Simulation summary

## calcium cadmium bismuth oxide CaCdBi4O12 in Pm, no. 6
r2SCAN results
calculated widest gap near the Fermi level: 0.512 eV
calculated gap between filled and empty levels: 0.512 eV